Calculated properties

| compound | case | method | remark | result |
|---|---|---|---|---|
| amorphous gallium-zinc oxide (1:1 Ga:Zn) | O atom (bonded to 2 Ga and 1 Zn; 3.10 Å from the defect) at an O vacancy holding one H (charge +1; as H on metal; the missing O was bonded to 1 Ga and 2 Zn; nearest metals Ga at 1.7 Å, Zn at 2.0 Å, Zn at 2.2 Å, Zn at 2.9 Å and Zn at 3.8 Å) | LAK on r2SCAN geometries | such values missed their lab check; a learned potential made the glass | C_Q (e²qQ/h) of ¹⁷O 4.42 MHz |
| amorphous In-Ga-Zn oxide (In:Ga:Zn = 1:3:6) | O atom (bonded to 1 Ga and 2 Zn; 3.22 Å from the defect) at interstitial H (charge +1; as a hydroxyl; nearest metals Ga at 2.5 Å, Zn at 2.6 Å, In at 3.0 Å, Zn at 3.0 Å and Zn at 3.1 Å) | HSE06 on r2SCAN geometries | such values missed their lab check; a learned potential made the glass | C_Q (e²qQ/h) of ¹⁷O -3.18 MHz |
| amorphous In-Ga-Zn oxide (In:Ga:Zn = 1:1:4) | O atom (bonded to 4 Zn at 1.93 to 1.99 Å), defect-free, quenched sample 6 | LAK on r2SCAN geometries | such values missed their lab check; a learned potential made the glass | C_Q (e²qQ/h) of ¹⁷O 1.12 MHz |
| amorphous indium-gallium oxide (1:1 In:Ga) | O atom (bonded to 2 In and 1 Ga; 2.58 Å from the defect) at interstitial H (charge -1; as a hydroxyl; nearest metals Ga at 2.3 Å, Ga at 2.5 Å, In at 2.6 Å, Ga at 2.6 Å and In at 2.9 Å) | r2SCAN | such values missed their lab check; a learned potential made the glass; metals trap two of the electrons, and in HSE06 such forms are almost never as stable as charge +1; includes a lasting rearrangement of the glass | C_Q (e²qQ/h) of ¹⁷O 5.91 MHz; η<sub>Q</sub> 0.43 |
| InGaZnO<sub>4</sub> with an amorphous structure | O atom (bonded to 3 Ga; 2.55 Å from the defect) at an O vacancy with one H 2.2 Å away (charge -1; as H on metal; the missing O was bonded to 1 In, 1 Ga and 1 Zn; the metals nearest to the vacant site are In at 1.6 Å, Ga at 1.7 Å, Zn at 2.5 Å, Zn at 2.7 Å and Ga at 3.7 Å) | LAK on r2SCAN geometries | such values missed their lab check; a learned potential made the glass; metals trap two of the electrons, and in HSE06 such forms are almost never as stable as charge +1 | C_Q (e²qQ/h) of ¹⁷O 5.33 MHz |
| In<sub>2</sub>O<sub>3</sub> with an amorphous structure | O atom (bonded to 4 In; 2.77 Å from the defect) at an O vacancy holding two H (charge +2; as one H on metal and a hydroxyl; the missing O was bonded to 3 In; nearest metals In at 2.2 Å, In at 2.3 Å, In at 2.4 Å, In at 3.2 Å and In at 3.2 Å) | HSE06 on r2SCAN geometries | such values missed their lab check; a learned potential made the glass | C_Q (e²qQ/h) of ¹⁷O 1.98 MHz |
| amorphous indium-zinc oxide (5:1 In:Zn) | O atom (bonded to 3 In and 2 Zn; 3.97 Å from the defect) at two interstitial H from a split H2 (charge 0; as one H on metal and a hydroxyl; the metals nearest to either H are In at 1.8 Å, Zn at 2.3 Å, In at 2.6 Å, In at 2.8 Å and In at 3.2 Å) | LAK on r2SCAN geometries | such values missed their lab check; a learned potential made the glass | C_Q (e²qQ/h) of ¹⁷O 1.70 MHz |
| amorphous gallium-zinc oxide (5:1 Ga:Zn) | O atom (bonded to 3 Ga and 1 Zn; to 2 Ga and 1 Zn without the defect; 2.32 Å from the defect) at an O vacancy holding one H (charge -1; as H on metal; the missing O was bonded to 3 Ga; nearest metals Ga at 1.8 Å, Ga at 1.8 Å, Ga at 2.5 Å, Ga at 3.4 Å and Ga at 3.7 Å) | r2SCAN | such values missed their lab check; a learned potential made the glass; metals trap two of the electrons | C_Q (e²qQ/h) of ¹⁷O 1.90 MHz; η<sub>Q</sub> 0.60 |
| amorphous In-Ga-Zn oxide (In:Ga:Zn = 10:1:1) | O atom (bonded to 2 In and 1 Zn; to 3 In and 1 Zn without the defect; 3.04 Å from the defect) at an O vacancy holding two H (charge 0; as two H on metals; the missing O was bonded to 3 In and 1 Ga; nearest metals Ga at 1.8 Å, In at 2.3 Å, In at 2.4 Å, In at 2.5 Å and In at 3.6 Å) | HSE06 on r2SCAN geometries | such values missed their lab check; a learned potential made the glass; includes a lasting rearrangement of the glass | C_Q (e²qQ/h) of ¹⁷O 1.69 MHz |
| amorphous In-Ga-Zn oxide (In:Ga:Zn = 3:2:1) | O atom (bonded to 3 In and 1 Zn; 3.57 Å from the defect) at an O vacancy with one H 2.9 Å away (charge -1; as H on metal; the missing O was bonded to 1 In, 1 Ga and 2 Zn; the metals nearest to the vacant site are Ga at 1.7 Å, In at 1.9 Å, Zn at 2.2 Å, Zn at 2.3 Å and In at 3.6 Å) | r2SCAN | such values missed their lab check; a learned potential made the glass; it may ionize in a larger cell; metals trap two of the electrons, and in HSE06 such forms are almost never as stable as charge +1 | C_Q (e²qQ/h) of ¹⁷O 2.24 MHz; η<sub>Q</sub> 0.75 |
| amorphous multicomponent oxide with In, Ga and Zn cations in a mole ratio of 2:1:3 | O atom (bonded to 1 Ga and 3 Zn; 3.04 Å from the defect) at an O vacancy (charge 0; the missing O was bonded to 1 In and 2 Zn; nearest metals Zn at 1.2 Å, In at 1.8 Å, Zn at 2.5 Å, Zn at 3.3 Å and Zn at 3.3 Å) | HSE06 on r2SCAN geometries | such values missed their lab check; a learned potential made the glass | C_Q (e²qQ/h) of ¹⁷O -2.83 MHz |
| amorphous indium-gallium oxide (1:2 In:Ga) | O atom (bonded to 1 In and 2 Ga; 3.50 Å from the defect) at interstitial H (charge +1; as a hydroxyl; nearest metals Ga at 2.4 Å, In at 2.6 Å, In at 2.7 Å, In at 2.9 Å and Ga at 3.1 Å) | HSE06 on r2SCAN geometries | such values missed their lab check; a learned potential made the glass | C_Q (e²qQ/h) of ¹⁷O 4.07 MHz |
| amorphous multicomponent oxide with In, Ga and Zn cations in a mole ratio of 1:1:2 | O atom (bonded to 2 In and 1 Zn; 3.36 Å from the defect) at an O vacancy holding one H (charge -1; as H on metal; the missing O was bonded to 2 In and 2 Zn; nearest metals Zn at 1.9 Å, In at 2.1 Å, Zn at 2.7 Å, In at 3.0 Å and Ga at 3.2 Å) | HSE06 on r2SCAN geometries | such values missed their lab check; a learned potential made the glass; metals trap two of the electrons, and in HSE06 such forms are almost never as stable as charge +1 | C_Q (e²qQ/h) of ¹⁷O 4.67 MHz |
| amorphous In-Ga oxide (In:Ga = 2:1) | O atom (bonded to 3 In and 1 Ga; 3.71 Å from the defect) at an O vacancy holding one H (charge -1; as H on metal; the missing O was bonded to 2 In and 1 Ga; nearest metals In at 1.6 Å, Ga at 1.8 Å, In at 2.2 Å, In at 3.5 Å and In at 3.5 Å) | r2SCAN | such values missed their lab check; a learned potential made the glass; it may ionize in a larger cell; metals trap two of the electrons, and in HSE06 such forms are almost never as stable as charge +1 | C_Q (e²qQ/h) of ¹⁷O 1.90 MHz; η<sub>Q</sub> 0.07 |
| amorphous indium-zinc oxide (1:3 In:Zn) | O atom (bonded to 2 In and 2 Zn; 3.30 Å from the defect) at interstitial H (charge -1; as H on metal; nearest metals Zn at 1.7 Å, Zn at 1.8 Å, Zn at 2.4 Å, Zn at 3.0 Å and Zn at 3.3 Å) | HSE06 on r2SCAN geometries | such values missed their lab check; a learned potential made the glass; it may ionize in a larger cell; usually not the lowest form at this charge | C_Q (e²qQ/h) of ¹⁷O 2.07 MHz |
| amorphous gallium-zinc oxide (2:1 Ga:Zn) | O atom (bonded to 2 Ga and 1 Zn; 2.79 Å from the defect) at an O vacancy holding one H (charge +1; as H on metal; the missing O was bonded to 2 Ga and 1 Zn; nearest metals Ga at 1.7 Å, Zn at 1.8 Å, Ga at 3.0 Å, Zn at 3.3 Å and Ga at 3.5 Å) | HSE06 on r2SCAN geometries | such values missed their lab check; a learned potential made the glass | C_Q (e²qQ/h) of ¹⁷O 5.50 MHz |
| amorphous multicomponent oxide with In, Ga and Zn cations in a mole ratio of 2:3:1 | O atom (bonded to 1 In and 1 Ga; 3.86 Å from the defect) at interstitial H (charge +1; as a hydroxyl; nearest metals Ga at 2.6 Å, In at 2.7 Å, In at 2.7 Å, Zn at 3.2 Å and Ga at 3.2 Å) | HSE06 on r2SCAN geometries | such values missed their lab check; a learned potential made the glass; includes a lasting rearrangement of the glass | C_Q (e²qQ/h) of ¹⁷O -6.49 MHz |
| amorphous indium-gallium oxide (1:5 In:Ga) | O atom (bonded to 1 In and 2 Ga at 1.87 to 2.12 Å), pristine structure from quench run 4 | r2SCAN with semicore states | such values missed their lab check; a learned potential made the glass; the sign means little, as η is near 1 | C_Q (e²qQ/h) of ¹⁷O -3.41 MHz |
| amorphous In-Ga-Zn oxide (In:Ga:Zn = 5:1:3) | O atom (bonded to 2 In and 1 Zn; 3.83 Å from the defect) at an O vacancy holding one H (charge +1; as H on metal; the missing O was bonded to 1 In, 1 Ga and 1 Zn; nearest metals Ga at 1.7 Å, Zn at 1.8 Å, In at 2.3 Å, Zn at 3.4 Å and In at 3.5 Å) | HSE06 on r2SCAN geometries | such values missed their lab check; a learned potential made the glass | C_Q (e²qQ/h) of ¹⁷O 4.64 MHz |
| amorphous Ga-Zn oxide (Ga:Zn = 1:2) | O atom (bonded to 2 Ga and 1 Zn; 3.51 Å from the defect) at an O vacancy (charge 0; the missing O was bonded to 1 Ga and 3 Zn; nearest metals Zn at 1.5 Å, Ga at 1.7 Å, Zn at 2.2 Å, Zn at 2.2 Å and Zn at 3.3 Å) | r2SCAN | such values missed their lab check; a learned potential made the glass | C_Q (e²qQ/h) of ¹⁷O 5.54 MHz; η<sub>Q</sub> 0.14 |
| amorphous indium-zinc oxide (2:1 In:Zn) | O atom (bonded to 4 In; 3.93 Å from the defect) at an O vacancy holding one H (charge +1; as H on metal; the missing O was bonded to 3 In and 1 Zn; nearest metals Zn at 2.0 Å, In at 2.1 Å, In at 2.2 Å, In at 2.8 Å and In at 3.5 Å) | HSE06 on r2SCAN geometries | such values missed their lab check; a learned potential made the glass | C_Q (e²qQ/h) of ¹⁷O 0.57 MHz |
| amorphous indium-zinc oxide (1:5 In:Zn) | O atom (bonded to 2 In and 1 Zn at 1.90 to 2.13 Å), pristine structure from quench run 5 | LAK on r2SCAN geometries | such values missed their lab check; a learned potential made the glass | C_Q (e²qQ/h) of ¹⁷O 2.58 MHz |
| amorphous multicomponent oxide with In, Ga and Zn cations in a mole ratio of 3:1:1 | O atom (bonded to 3 In at 2.04 to 2.10 Å), pristine structure from quench run 6 | LAK on r2SCAN geometries | such values missed their lab check; a learned potential made the glass | C_Q (e²qQ/h) of ¹⁷O 5.05 MHz |
| amorphous In-Ga-Zn oxide (In:Ga:Zn = 2:1:2) | O atom (bonded to 1 In, 1 Ga and 2 Zn; 3.70 Å from the defect) at an O vacancy with one H 2.9 Å away (charge -1; as H on metal; the missing O was bonded to 2 Ga and 1 Zn; the metals nearest to the vacant site are In at 2.1 Å, In at 2.1 Å, Zn at 2.2 Å, Zn at 3.3 Å and Ga at 3.4 Å) | r2SCAN | such values missed their lab check; a learned potential made the glass; it may ionize in a larger cell; metals trap two of the electrons, and in HSE06 such forms are almost never as stable as charge +1; includes a lasting rearrangement of the glass | C_Q (e²qQ/h) of ¹⁷O -2.14 MHz; η<sub>Q</sub> 0.34 |